Compound; System; Theory; Remark; Result
elementary step Rh(acac)3* → Rh(CH3C(O)CHC(CH2)O)(acac)2* + H* on Rh(111) with 23.5 B nm⁻² preadsorbed; 1.57 nm² cell, acac: acetylacetonate; harmonic transition-state theory on optB88-vdW//rev-vdW-DF2; "the same calculation in rev-vdW-DF2 missed its lab check on clean surfaces' barriers; the surface itself rearranges; the layer rearranges into a lower form than its reference; the layer has a lower arrangement that the search missed; the search may have missed a lower arrangement of the layer"; log10 of the backward rate constant in s⁻¹ (300 °C, per site at unit coverages) -17.8
gas-phase formation of GeCl2I2 and HCl from GeCl3I and HI by protonolysis; -; transition-state theory with Eckart tunneling on ωB97M-V//ωB97X-D3(BJ); this method missed its lab check on rates; "log10 of the reaction probability per collision (100 °C, high-pressure limit) -23.9; log10 of the reaction probability per collision (200 °C, high-pressure limit) -19.6; log10 of the reaction probability per collision (300 °C, high-pressure limit) -16.9; log10 of the reaction probability per collision (400 °C, high-pressure limit) -14.9"